LaCuMgSe3 (P2_1/m)
functional: DFT (r2SCAN)
number of electrons in occupied 5d states per La atom: 1.8
number of electrons in occupied 4f states per La atom: 0.2
La 4f-band center vs. VBM (occupied states): -1.86 eV
number of electrons in occupied 3d states per Cu atom: 9.7
Cu 3d-band center vs. VBM (occupied states): -2.15 eV
number of electrons in occupied 4p states per Se atom: 4.9

Sr2Mg3In4 (Cmce)
functional: DFT (r2SCAN)
ε_2^inter(3 eV): 9.0
ε_2^inter(5 eV): 3.2

SrPdO2 (Cmcm)
functional: DFT (r2SCAN)
remark: elastically unstable
crystal density: 5.93 g/cc

Mg2Pt2Sn (Immm), Sn-119 Moessbauer spectrometry
functional: DFT (r2SCAN)
isomer shift (IS) at the Sn site relative to CaSnO3 or SnO2: 1.73 mm/s
quadrupole splitting ΔE_Q of Sn: -2.43 mm/s
electric field gradient V_zz at Sn: 27.9 ×10²¹ V/m²
electric field gradient asymmetry η at the tin nucleus: 0.55